- BiRhPu (Pnma, no. 62): r2SCAN meta-GGA partial DOS of Pu 6d states at EF per eV and Pu atom 0.27, partial DOS of Pu 5f states at EF per eV and Pu atom 0.86, partial DOS of Rh 4d states at EF per eV and Rh atom 0.41, partial DOS of Bi 6s states at EF per eV and Bi atom 0.027, partial DOS of Bi 6p states at EF per eV and Bi atom 0.30
- IrMo₂B₂ (Pnnm, no. 58): r2SCAN meta-GGA D(EF) 0.47 per eV per atom